ZnNi2GeO5 (Cmcm) / r2SCAN+U / maximum on-site magnetic moment 1.67 μ_B / magnetization 0.13 T / energy by which FM order is favored over the best competing order -59 meV per magnetic atom